DFT results

Compound  Space group  Case  Theory  Remark  Lowest optical phonon at the zone centre (negative if imaginary) [cm⁻¹]
RuCuBi2O6  R3  at 2 GPa  r2SCAN meta-GGA  not the ground state  88.98